First-principles data

[DFT (r2SCAN)] tetragonal Hf3FeRu2 (space group P4/mmm, no. 123), ruthenium-99 Mössbauer spectra: Ru isomer shift relative to Ru metal = -0.07 mm/s, signed quadrupole coupling constant (QCC) of Ru = 0.03 mm/s
[DFT (r2SCAN)] Sr3TiRuO7 (space group I4mm), 99Ru Mössbauer spectrum: Ru isomer shift relative to Ru metal = -0.27 mm/s, signed quadrupole coupling constant (QCC) of Ru = -0.29 mm/s, main component Vzz of the EFG tensor at Ru = -3.77 ×10²¹ V/m², quadrupole asymmetry parameter for ruthenium = 0.00
[DFT (r2SCAN)] orthorhombic MgRuO4 (space group Pnc2, no. 30), ruthenium-99 Mössbauer spectra: Ru isomer shift relative to Ru metal = 0.25 mm/s, signed quadrupole coupling constant (QCC) of Ru = -0.97 mm/s, main component Vzz of the EFG tensor at Ru = -12.6 ×10²¹ V/m², quadrupole asymmetry parameter for ruthenium = 0.61
[DFT (r2SCAN)] rhombohedral Y2FeRu3 (space group R-3m, no. 166), ruthenium-99 Mössbauer spectra: Ru isomer shift relative to Ru metal = 0.14 mm/s, signed quadrupole coupling constant (QCC) of Ru = 0.26 mm/s, main component Vzz of the EFG tensor at Ru = 3.41 ×10²¹ V/m², quadrupole asymmetry parameter for ruthenium = 0.63
[DFT (r2SCAN)] monoclinic La2Mg2Ru (space group C2/c, no. 15), ruthenium-99 Mössbauer spectra: Ru isomer shift relative to Ru metal = -0.07 mm/s, signed quadrupole coupling constant (QCC) of Ru = 1.21 mm/s, main component Vzz of the EFG tensor at Ru = 15.6 ×10²¹ V/m², quadrupole asymmetry parameter for ruthenium = 0.88
[DFT (r2SCAN)] monoclinic La2Y3Ru2 (space group C2/m, no. 12), ruthenium-99 Mössbauer spectra: Ru isomer shift relative to Ru metal = 0.17 mm/s, signed quadrupole coupling constant (QCC) of Ru = -0.63 mm/s, main component Vzz of the EFG tensor at Ru = -8.20 ×10²¹ V/m², quadrupole asymmetry parameter for ruthenium = 0.26
[DFT (r2SCAN)] tetragonal Ac2CuRuO6 (space group I4/m, no. 87), ruthenium-99 Mössbauer spectra: Ru isomer shift relative to Ru metal = -0.21 mm/s, signed quadrupole coupling constant (QCC) of Ru = 0.49 mm/s, main component Vzz of the EFG tensor at Ru = 6.32 ×10²¹ V/m², quadrupole asymmetry parameter for ruthenium = 0.00
[DFT (r2SCAN)] tetragonal Co2RuGa4 (space group I4/mmm, no. 139), ruthenium-99 Mössbauer spectra: Ru isomer shift relative to Ru metal = -0.46 mm/s, signed quadrupole coupling constant (QCC) of Ru = -0.07 mm/s, main component Vzz of the EFG tensor at Ru = -0.93 ×10²¹ V/m², quadrupole asymmetry parameter for ruthenium = 0.00
[DFT (r2SCAN)] cubic NiRuP (space group F-43m, no. 216), ruthenium-99 Mössbauer spectra: Ru isomer shift relative to Ru metal = -0.38 mm/s, signed quadrupole coupling constant (QCC) of Ru = 0.00 mm/s
[DFT (r2SCAN)] tetragonal LaRuRhSi2 (space group I-4m2, no. 119), ruthenium-99 Mössbauer spectra: Ru isomer shift relative to Ru metal = -0.31 mm/s, signed quadrupole coupling constant (QCC) of Ru = 0.01 mm/s, main component Vzz of the EFG tensor at Ru = 0.148 ×10²¹ V/m², quadrupole asymmetry parameter for ruthenium = 0.00
[r2SCAN+rVV10] orthorhombic Ru2I5Br (space group Amm2, no. 38), ruthenium-99 Mössbauer spectra: Ru isomer shift relative to Ru metal = -0.70 mm/s, signed quadrupole coupling constant (QCC) of Ru = 1.08 mm/s, main component Vzz of the EFG tensor at Ru = 14.0 ×10²¹ V/m², quadrupole asymmetry parameter for ruthenium = 0.12
[DFT (r2SCAN)] HfRuAl (space group Cmcm), 99Ru Mössbauer spectrum: Ru isomer shift relative to Ru metal = 0.00 mm/s, signed quadrupole coupling constant (QCC) of Ru = -0.26 mm/s, main component Vzz of the EFG tensor at Ru = -3.37 ×10²¹ V/m², quadrupole asymmetry parameter for ruthenium = 0.07
[DFT (r2SCAN)] orthorhombic RuCuP (space group Pmn2_1, no. 31), ruthenium-99 Mössbauer spectra: Ru isomer shift relative to Ru metal = -0.47 mm/s, signed quadrupole coupling constant (QCC) of Ru = -0.26 mm/s, main component Vzz of the EFG tensor at Ru = -3.33 ×10²¹ V/m², quadrupole asymmetry parameter for ruthenium = 0.18
[DFT (r2SCAN)] Ta3Nb2Ru (space group Imma), 99Ru Mössbauer spectrum: Ru isomer shift relative to Ru metal = 0.00 mm/s, signed quadrupole coupling constant (QCC) of Ru = -0.31 mm/s, main component Vzz of the EFG tensor at Ru = -3.99 ×10²¹ V/m², quadrupole asymmetry parameter for ruthenium = 0.11
[DFT (r2SCAN)] monoclinic Sc6RuAl3 (space group P2_1/m, no. 11), ruthenium-99 Mössbauer spectra: Ru isomer shift relative to Ru metal = 0.02 mm/s, signed quadrupole coupling constant (QCC) of Ru = -0.49 mm/s, main component Vzz of the EFG tensor at Ru = -6.27 ×10²¹ V/m², quadrupole asymmetry parameter for ruthenium = 0.78
[DFT (r2SCAN)] tetragonal BaRu2Sn2B (space group P4/mmm, no. 123), ruthenium-99 Mössbauer spectra: Ru isomer shift relative to Ru metal = -0.49 mm/s, signed quadrupole coupling constant (QCC) of Ru = 0.31 mm/s, main component Vzz of the EFG tensor at Ru = 3.96 ×10²¹ V/m², quadrupole asymmetry parameter for ruthenium = 0.86
[DFT (r2SCAN)] MnRuAl2 (space group P4/mmm), 99Ru Mössbauer spectrum: Ru isomer shift relative to Ru metal = -0.43 mm/s, signed quadrupole coupling constant (QCC) of Ru = -0.37 mm/s, main component Vzz of the EFG tensor at Ru = -4.76 ×10²¹ V/m², quadrupole asymmetry parameter for ruthenium = 0.46
[DFT (r2SCAN)] Zr3NbRu2 (space group P4/mmm), 99Ru Mössbauer spectrum: Ru isomer shift relative to Ru metal = -0.04 mm/s, signed quadrupole coupling constant (QCC) of Ru = -0.11 mm/s, main component Vzz of the EFG tensor at Ru = -1.40 ×10²¹ V/m², quadrupole asymmetry parameter for ruthenium = 0.00
[DFT (r2SCAN)] tetragonal Cr4RuIr3 (space group I4/mmm, no. 139), ruthenium-99 Mössbauer spectra: Ru isomer shift relative to Ru metal = 0.01 mm/s, signed quadrupole coupling constant (QCC) of Ru = 0.14 mm/s, main component Vzz of the EFG tensor at Ru = 1.80 ×10²¹ V/m², quadrupole asymmetry parameter for ruthenium = 0.00
[DFT (r2SCAN)] Y2Ru2B2C (space group C2/m), 99Ru Mössbauer spectrum: Ru isomer shift relative to Ru metal = 0.08 mm/s, signed quadrupole coupling constant (QCC) of Ru = -0.20 mm/s, main component Vzz of the EFG tensor at Ru = -2.54 ×10²¹ V/m², quadrupole asymmetry parameter for ruthenium = 0.33
[DFT (r2SCAN)] monoclinic Ce6Ru2Hg (space group C2/m, no. 12), ruthenium-99 Mössbauer spectra: Ru isomer shift relative to Ru metal = -0.06 mm/s, signed quadrupole coupling constant (QCC) of Ru = 1.50 mm/s, main component Vzz of the EFG tensor at Ru = 19.3 ×10²¹ V/m², quadrupole asymmetry parameter for ruthenium = 0.14
[DFT (r2SCAN)] tetragonal Sc2RuAl (space group P4/mmm, no. 123), ruthenium-99 Mössbauer spectra: Ru isomer shift relative to Ru metal = -0.08 mm/s, signed quadrupole coupling constant (QCC) of Ru = -0.09 mm/s, main component Vzz of the EFG tensor at Ru = -1.13 ×10²¹ V/m², quadrupole asymmetry parameter for ruthenium = 0.00
[DFT (r2SCAN)] orthorhombic Nb4Mn3Ru (space group Pmmm, no. 47), ruthenium-99 Mössbauer spectra: Ru isomer shift relative to Ru metal = 0.15 mm/s, signed quadrupole coupling constant (QCC) of Ru = 0.18 mm/s, main component Vzz of the EFG tensor at Ru = 2.32 ×10²¹ V/m², quadrupole asymmetry parameter for ruthenium = 0.56
[DFT (r2SCAN)] orthorhombic ScRu2SiC (space group Cmcm, no. 63), ruthenium-99 Mössbauer spectra: Ru isomer shift relative to Ru metal = -0.10 mm/s, signed quadrupole coupling constant (QCC) of Ru = -0.69 mm/s, main component Vzz of the EFG tensor at Ru = -8.94 ×10²¹ V/m², quadrupole asymmetry parameter for ruthenium = 0.42
[r2SCAN+rVV10] tetragonal La4RuBi2 (space group I4/mmm, no. 139), ruthenium-99 Mössbauer spectra: Ru isomer shift relative to Ru metal = 0.08 mm/s, signed quadrupole coupling constant (QCC) of Ru = -1.18 mm/s, main component Vzz of the EFG tensor at Ru = -15.2 ×10²¹ V/m², quadrupole asymmetry parameter for ruthenium = 0.00
[DFT (r2SCAN)] CaRuF5 (space group C2/c), 99Ru Mössbauer spectrum: Ru isomer shift relative to Ru metal = -0.77 mm/s, signed quadrupole coupling constant (QCC) of Ru = -1.40 mm/s, main component Vzz of the EFG tensor at Ru = -18.1 ×10²¹ V/m², quadrupole asymmetry parameter for ruthenium = 0.61
[DFT (r2SCAN)] tetragonal ScRu2In (space group P4/mmm, no. 123), ruthenium-99 Mössbauer spectra: Ru isomer shift relative to Ru metal = -0.48 mm/s, signed quadrupole coupling constant (QCC) of Ru = -0.21 mm/s, main component Vzz of the EFG tensor at Ru = -2.68 ×10²¹ V/m², quadrupole asymmetry parameter for ruthenium = 0.27
[DFT (r2SCAN)] orthorhombic ScRuRhIn (space group Pmmm, no. 47), ruthenium-99 Mössbauer spectra: Ru isomer shift relative to Ru metal = -0.52 mm/s, signed quadrupole coupling constant (QCC) of Ru = 0.29 mm/s, main component Vzz of the EFG tensor at Ru = 3.69 ×10²¹ V/m², quadrupole asymmetry parameter for ruthenium = 0.49
[DFT (r2SCAN)] monoclinic Y8RuIn2 (space group C2/m, no. 12), ruthenium-99 Mössbauer spectra: Ru isomer shift relative to Ru metal = 0.13 mm/s, signed quadrupole coupling constant (QCC) of Ru = -0.90 mm/s, main component Vzz of the EFG tensor at Ru = -11.6 ×10²¹ V/m², quadrupole asymmetry parameter for ruthenium = 0.47
[DFT (r2SCAN)] cubic ZrVRu2 (space group Fm-3m, no. 225), ruthenium-99 Mössbauer spectra: Ru isomer shift relative to Ru metal = -0.04 mm/s, signed quadrupole coupling constant (QCC) of Ru = -0.17 mm/s, main component Vzz of the EFG tensor at Ru = -2.22 ×10²¹ V/m², quadrupole asymmetry parameter for ruthenium = 0.14
[DFT (r2SCAN)] tetragonal RuSb2O6 (space group P4_2/mnm, no. 136), ruthenium-99 Mössbauer spectra: Ru isomer shift relative to Ru metal = -0.80 mm/s, signed quadrupole coupling constant (QCC) of Ru = -0.40 mm/s, main component Vzz of the EFG tensor at Ru = -5.12 ×10²¹ V/m², quadrupole asymmetry parameter for ruthenium = 0.17
[DFT (r2SCAN)] monoclinic La4RuSi (space group C2/c, no. 15), ruthenium-99 Mössbauer spectra: Ru isomer shift relative to Ru metal = 0.13 mm/s, signed quadrupole coupling constant (QCC) of Ru = 1.13 mm/s, main component Vzz of the EFG tensor at Ru = 14.6 ×10²¹ V/m², quadrupole asymmetry parameter for ruthenium = 0.15